Simulation summary

Crystal  Symmetry  Functional  Remark  Result
Ti2AuN MAX phase  -  DFT (r2SCAN)  -  imaginary dielectric function ε$_2$ (interband only) at 0.5 eV 64; imaginary dielectric function ε$_2$ (interband only) at 0.75 eV 62; imaginary dielectric function ε$_2$ (interband only) at 1 eV 53; imaginary dielectric function ε$_2$ (interband only) at 1.25 eV 37; imaginary dielectric function ε$_2$ (interband only) at 1.5 eV 28; imaginary dielectric function ε$_2$ (interband only) at 2 eV 18
yttrium oxyselenide  P6$_3$/mmc  DFT (r2SCAN)  -  dE_g/dP 12.1 meV/GPa; calculated bandgap volume deformation potential α$_V$ -1.44 eV; calculated rate of change of the minimum vertical gap with the natural logarithm of volume -2.29 eV; bulk modulus under hydrostatic loading 119 GPa
Sr$_2$NiAuIn$_4$  Amm2  DFT (r2SCAN)  -  reflectance dip wavelength 670 nm; R at the reflectance dip 52 %
K$_5$Mo$_4$O$_{14}$F  C2/c  DFT (r2SCAN)  -  b-axis hole mass m$_h$,b 13 m_e; effective hole mass along a direction tilted 12° from the c axis 14 m_e
NaLa$_2$OsO$_6$  P2$_1$/c  DFT (r2SCAN)  -  magnetic moment per atom 0.00 μ_B/atom
CaZnH$_4$  Cmcm  DFT (r2SCAN)  -  enthalpy of formation -0.35 eV/atom
AgClF  C2/c  r2SCAN shifted to the HSE06 gap  -  n$_b$(589 nm) 1.88; refractive index for 589 nm light polarised parallel to the a-axis 2.27; RI (λ = 589 nm, ⊥ ab plane) 2.70
monoclinic Tl2Ag2USe4  C2/m  r2SCAN+rVV10  -  D$_{calc}$ 8.39 g/cm3
Ca$_2$Zn$_2$Ga  C2/m  DFT (r2SCAN)  metallic, and in good metals electrons carry most of the heat  bulk-to-shear modulus ratio 1.67; longitudinal wave speed c$_L$ 4.47 km/s; transverse elastic wave velocity v$_t$ 2.58 km/s; Debye velocity 2.86 km/s; Debye temp. 300 K; minimum phonon thermal conductivity 0.66 W m-1 K-1
SrAuAl  P-6m2  DFT (r2SCAN)  -  VLT (10 nm film) 48 %; hyperbolic bandwidth 0.00 eV; mean imaginary part of the interband dielectric function from 800 to 2500 nm 23
Sc$_{12}$Ni$_6$Bi  Im$\bar{3}$  DFT (r2SCAN)  -  optical reflectivity R at 450 nm 49 %; optical reflectivity R at 550 nm 53 %; optical reflectivity R at 633 nm 51 %; optical reflectivity R at 650 nm 49 %
SrPbBr$_4$  P2/m  r2SCAN+rVV10  -  effective hole mass for density of states calculations 2.2 m_e; effective density of states in the valence band at room temperature 8.3e+19 per cm³; energy separation between the two highest valence bands 0.67 eV
Ag$_3$Zn$_2$Al$_3$  P$\bar{1}$  DFT (r2SCAN)  -  Bader volume averaged over Ag sites 20.0 Å³; Bader volume averaged over Zn sites 15.1 Å³; Bader volume averaged over Al sites 12.5 Å³
orthorhombic NdCu4P2  Pnnm  DFT (r2SCAN)  -  enthalpy of formation -0.60 eV/atom
SrNiZn$_2$Ga  Imm2  DFT (r2SCAN)  -  ⟨q$_{Bader}$⟩(Sr) 1.38 e; ⟨q$_{Bader}$⟩(Ni) -0.48 e; ⟨q$_{Bader}$⟩(Zn) -0.26 e; ⟨q$_{Bader}$⟩(Ga) -0.38 e
Al$_2$VBr$_8$  C2/c  r2SCAN+U+rVV10  -  V NQCC (absolute value) 0.707 MHz; highest nuclear quadrupole resonance frequency of vanadium 0.151 MHz